According to r²SCAN with HSE06 band edges, the Rh_Si defect in α-Si3N4 (at the 6c position, 4 × N at ⟨d⟩ = 1.74 Å, under the growth limit most favourable to the dopant (Δμ_Rh = -0.37 eV, Δμ_Si = -1.6 eV, zero = pure element)) (remark: not checked against measurements) has a defect formation energy of the +1 charge state for EF at the valence band edge of 3.84 eV, a defect formation energy of the 0 charge state for EF at the valence band edge of 5.66 eV, a defect formation energy of the -1 charge state for EF at the valence band edge of 8.55 eV, a defect formation energy of the -2 charge state for EF at the valence band edge of 12.67 eV and a defect formation energy E^f for a mid-gap Fermi level of 5.48 eV.
According to r²SCAN with HSE06 band edges, interstitial Ru in rutile SnO2 [P42/mnm] (in the growth that favours it most, with chemical potentials relative to the elements of 0 eV for Ru) (remark: a lower state may be missing; not checked against measurements) has a defect formation energy of the +2 charge state for EF at the valence band edge of -1.07 eV.
According to r²SCAN with HSE06 band edges + a hydrogenic model with r²SCAN's band mass, S on P's site in zinc-blende BP [F-43m] (in the growth that favours it most, with chemical potentials relative to the elements of -0.69 eV for S and -0.7 eV for P) (remark: not checked against measurements) has a defect formation energy of the 0 charge state for EF at the valence band edge of 2.14 eV.
According to r²SCAN with HSE06 band edges, the Ti_Si defect in hafnon (HfSiO4) (optimal growth conditions for doping, Ti at -7.8 eV and Si at -7.1 eV on a chemical-potential scale where the pure elements are 0) (remark: not checked against measurements) has a defect formation energy of the 0 charge state for EF at the valence band edge of 0.94 eV, a defect formation energy of the -1 charge state for EF at the valence band edge of 6.66 eV, a defect formation energy of the -2 charge state for EF at the valence band edge of 13.50 eV and a defect formation energy E^f for a mid-gap Fermi level of 0.94 eV.
According to r²SCAN with HSE06 band edges, interstitial Li in wurtzite GaN [P63mc] (in the growth that favours it most, with chemical potentials relative to the elements of -0.54 eV for Li) (remark: a lower state may be missing; not checked against measurements) has a defect formation energy of the +1 charge state for EF at the valence band edge of -0.82 eV and a defect formation energy E^f for a mid-gap Fermi level of 0.79 eV.
According to r²SCAN+rVV10 with HSE06 band edges, the N_S defect in 2H-WS2 [No. 194] (optimal growth conditions for doping, N at -1.03 eV and S at -1.36 eV on a chemical-potential scale where the pure elements are 0) (remark: not checked against measurements) has a defect formation energy of the 0 charge state for EF at the valence band edge of 1.52 eV, a defect formation energy of the -1 charge state for EF at the valence band edge of 1.68 eV and a defect formation energy E^f for a mid-gap Fermi level of 0.89 eV.
At the DFT-HSE06 level, the Mo_Al defect in monoclinic Al7InN8 [No. 8] (ordered alloy, 4b site with 4 N nearest neighbors at an average distance of 1.90 Å, chemical potentials set to those of the pure elements) (remark: a hybrid suits this metal reservoir poorly; not checked against measurements) shows a defect formation energy of the -1 charge state for EF at the valence band edge of 9.19 eV.
At the r²SCAN+rVV10 with HSE06 band edges level, the Mo_Al defect in cubic AlIn3As4 [No. 215] (chemically ordered alloy, growth conditions giving the lowest formation energy, Δμ(Mo) = -0.35 eV, Δμ(Al) = -0.92 eV with respect to elemental Mo and Al) (remark: not checked against measurements) shows a defect formation energy of the +3 charge state for EF at the valence band edge of 2.11 eV, a defect formation energy of the +1 charge state for EF at the valence band edge of 1.42 eV and a defect formation energy E^f for a mid-gap Fermi level of 1.94 eV.